crystal  case  theory  mean Born effective charge of Mg (perpendicular to c) [e]  mean Born effective charge of Mg (along c) [e]  mean Born effective charge of Zn (perpendicular to c) [e]  mean Born effective charge of Zn (along c) [e]  mean Born effective charge of O (perpendicular to c) [e]  mean Born effective charge of O (along c) [e]
wurtzite ZnO with Mg on 66.7% of the cation sites  (0001) film at +1% biaxial strain, one quasi-random Mg32Zn16O48 cell  r2SCAN+rVV10  1.85  1.95  1.96  1.99  -1.88  -1.96